formula	symmetry	method	density [g/cm³]	energy above competing phases [meV/atom]	cohesive energy [eV/atom]
CaCu2O2	I41/amd, No. 141	DFT-r2SCAN	5.07	70	4.64
CdIn2S8Zr2	Imm2, No. 44	r²SCAN+rVV10	4.24	54	4.54